Simulation summary

According to r2SCAN meta-GGA, Cu_Al substitution at the Σ5 (210)[001] STGB in Cu3Au-type Al3Sc (0.89 solute atoms per nm²) has a minimum Cu-Al distance of 2.44 Å, a minimum Cu-Sc distance of 3.07 Å and a dilation normal to the GB plane relative to the clean GB of -0.07 Å.
At the r2SCAN meta-GGA level, RuAl (CsCl prototype) with Ru replaced by Cu at the Σ5 [001](310) STGB (1.18 solute atoms per nm²) (remark: the solute's site lies off the boundary plane) shows a minimum Cu-Al distance of 2.35 Å, a minimum Cu-Ru distance of 2.54 Å, a Cu solute Bader net charge of -0.37 e and a dilation normal to the GB plane relative to the clean GB of -0.01 Å.